{"formula": "Ta", "sg": "Im-3m", "case": "Mg substituting for Ta at a ⟨100⟩ edge dislocation, b = ⟨100⟩, line direction ⟨011⟩, slip plane (011), defect spacing of 9.3 Å along the line", "xc": "PBEsol", "distance from Mg to its nearest atom (in the bulk) [Å]": 2.90, "Löwdin charge of Mg (in the bulk) [e]": 1.20}